SnHg3Se4 (I-42m), (100) surface, 15.7 Å film / HSE / electron affinity 4.2 eV